bare monoclinic-phase HfO₂ (1̄11) substrate, N atom (bonded to 2 C and Zr) of intact adsorbed ZrCp(NMe2)3, coverage 0.76 per nm² by r2SCAN+rVV10 => distance from N to its nearest bonded C neighbour 1.44 angstrom, maximum bond distance r_max(N–C) 1.45 angstrom, bonded N–Zr distance 2.13 angstrom, height above the topmost non-hydrogen atom of the adsorbate-free surface 2.5 angstrom
clean (111) facet of bixbyite-structured In₂O₃, N atom (bonded to 2 C and Si, and to In of the surface; one of 2 alike) of intact adsorbed SiMe2(NMe2)2, coverage 0.56 per nm² by r2SCAN+rVV10 => distance from N to its nearest bonded C neighbour 1.47 angstrom, maximum bond distance r_max(N–C) 1.49 angstrom, bonded N–Si distance 1.81 angstrom, r(N_ads–In_surf) 2.45 angstrom, height above the topmost non-hydrogen atom of the adsorbate-free surface 1.3 angstrom